Ba2IrO4 (space group I4/mmm) | r²SCAN | Re(ε) at 633 nm 5.1 | imaginary part of the relative permittivity at 633 nm 0.45